First-principles data

1. Co2NiAg [I4/mmm], Li substituting for Ag, 1 in 9: DFT-PBEsol energy of substitution -0.57 eV
2. CsCdAs [P4/nmm, #129]: r2SCAN+rVV10 cell volume per atom 30.9 A^3/atom
3. Nb8Co [I4/mmm, #139]: DFT-PBEsol single-crystal elastic constant C33 291.9 GPa, single-crystal elastic constant C44 41.05 GPa, isotropic Poisson ratio (VRH) 0.372, polycrystalline longitudinal sound velocity 5.450 km s⁻¹, vt (polycrystal) 2.460 km s⁻¹, Debye temperature ΘD from the average sound velocity 323.4 K
4. (010)-oriented Tl2ZrSe3 surface [P21/m, #11], 4.0-Å-thick slab: DFT-PBEsol ionization potential (IP) 5.50 eV
5. (010)-oriented Mn2Fe3Pd surface [C2/m, #12], 7.0-Å-thick slab: DFT-PBEsol (remark: doubtful) E_surf 2.88 J/m²
6. Mg4PdZn2 [R-3m], (0001) surface, 21.6 Å film: DFT-HSE06 work function Φ 3.35 eV
7. Ta3S5 [P1, #1], Cl substituting for S (Cl_S) (site 7 of 10), 1 out of 20: r2SCAN+D3(BJ)+SOC (remark: doubtful: it includes the strain energy of another functional's geometry) energy of substitution 0.45 eV
8. Ti2Fe3As2 [R3m]: PET-OMat-S (machine-learned potential) bulk elastic modulus 180 GPa
9. CaScS2 [R-3m, #166], neutral N interstitial (N_i), 28-atom cell, chemical potentials of the pure elements: r2SCAN+D3(BJ)-ATM defect formation enthalpy ΔHf 0.86 eV
10. (110)-oriented CoPt2 surface [I4/mmm, #139], 9.6-Å-thick slab: DFT-r2SCAN mean density of states in a window of roughly ±0.2 eV centred on EF 0.823 states/eV per atom, spin polarisation of the electronic states near the Fermi level -50.70 %, largest local spin magnetic moment μ_spin 2.316 μB
11. (110)-oriented Hf3TaRh2 surface [P4/mmm, #123], 6.9-Å-thick slab: r2SCAN+SOC mean density of states in a window of roughly ±0.2 eV centred on EF 0.781 states/eV per atom
12. AgCd2GaS2Se2 [Pm, #6], Ge substituting for Ga (Ge_Ga), 1 out of 4: DFT-r2SCAN lattice parameter a 6.781 angstrom, lattice constant b 4.208 angstrom, c-axis length 7.160 angstrom, ⟨d⟩ from the doped site to its 4 NNs 2.662 angstrom, lattice volume change on a per-atom basis 0.415 %